When a (001) slab of rock-salt NaH (11.9 Å slab) is calculated with DFT (PBEsol), the surface energy is 0.23 J/m2.
When a (101) slab of CuPt₅W₄ [P4/mmm, no. 123] (10.8 Å slab) is calculated with EAM (force field), the surface energy is 2.46 J/m2.
We ran DFT (r2SCAN) on a (010) slab of NbYN₂O [Pmc2₁, no. 26] (6.2 Å slab) and found that its surface energy is 0.78 J/m2.
We ran DFT (PBEsol) on a (010) slab of ordered In₀.₅Al₀.₅Sb [Cm, no. 8] (8.4 Å slab) and found that its surface energy is 0.45 J/m2.
When a (001) slab of Ir₄LaGe₆ [I-42m, no. 121] (8.9 Å slab) is calculated with PET-OMat-S (machine-learned potential), the surface energy is 1.04 J/m2.
When the (11-20) surface of CdZn3Se2Te2 [R3m] (10.5 Å film) is calculated with hybrid DFT (HSE06), the surface energy is 0.27 J/m2.
When a (010) slab of Au₅Sc [C2/m, no. 12] (4.1 Å slab) is calculated with DFT (PBEsol), the surface energy is 1.34 J/m2.
When a (001) slab of scheelite-type VScO₄ [I4₁/a, no. 88] (10.5 Å slab) is calculated with hybrid DFT (HSE06), the surface energy is 0.52 J/m2.
We ran rev-vdW-DF2 on the (001) surface of IrPTe [Pbca] (6.1 Å film) (remark: doubtful: it includes the strain energy of another functional's geometry) and found that its surface energy is 0.87 J/m2.
When a (100) slab of Sn₆Cu₄AuCo [C2/m, no. 12] (12.5 Å slab) is calculated with hybrid DFT (HSE06) (remark: doubtful: it includes the strain energy of another functional's geometry), the surface energy is 0.99 J/m2.
We ran hybrid DFT (HSE06) on a (001) slab of VRb₂Se₅ [C2, no. 5] (9.8 Å slab) (remark: not the ground state; doubtful: the cell isn't fully relaxed) and found that its surface energy is 0.37 J/m2.
We ran N12-SX on a (100) slab of CdO [I4/mcm, no. 140] (7.6 Å slab) (remark: doubtful: it includes the strain energy of another functional's geometry) and found that its surface energy is 0.51 J/m2. In the lab, CdO (Fm-3m) shows a mean surface energy of 0.5 J/m² (rough surface enthalpy from heat of dissolution of powder, heat of solution calorimetry).
When a (110) slab of InCuPdTi [F-43m, no. 216] (6.7 Å slab) is calculated with DFT (r2SCAN), the surface energy is 1.56 J/m2.
When a (10-10) slab of PdMgF₆ [R-3, no. 148] (4.3 Å slab) is calculated with hybrid DFT (HSE06) (remark: doubtful: it includes the strain energy of another functional's geometry), the surface energy is 0.77 J/m2.
We ran hybrid DFT (HSE06) on a (100) slab of MgCaP [I4/mmm, no. 139] (6.1 Å slab) (remark: doubtful: it includes the strain energy of another functional's geometry) and found that its surface energy is 1.05 J/m2.
When a (110) slab of Cu₄AgCo [P4mm, no. 99] (3.7 Å slab) is calculated with DFT (r2SCAN), the surface energy is 1.56 J/m2.